Ta3Ru8Sn5 in Cm, neutral Vac_Ru by r2SCAN => total magnetic moment change ΔM upon vacancy formation 0.00 Bohr magnetons
PtTiS4 in P-3m1 by HSE06 => calculated energy gap 0.82 eV
CaTiO3 in R-3, (10-14) surface by r2SCAN => surface energy γ 1.00 J/m^2
BiScTeO6 in P-31c by r2SCAN => calculated energy gap 2.63 eV
Mg3Pd20Si6 in Fm-3m, (111) face by RPBE => RPBE ΔE_ads(*H) -0.16 eV
Ni5Mn2O8 in Immm by r2SCAN => density 6.04 g/cc, E_hull (compound itself excluded from the hull) 34 meV per atom, E_coh per atom 4.94 eV atom⁻¹
Gd8CuGa7O24 in P21/c, (11-1) face by r2SCAN => surface energy γ 1.50 J/m^2
TiNbAl2 in I4/mmm by r2SCAN => modulus of rigidity 70 GPa, modulus of elasticity 179 GPa